Computed values

We ran DFT (r2SCAN) on Pr2MgNiO6 (R-3) (remark: 4f moments left out) and found that its magnetic moment per atom is 0.00 μB/atom.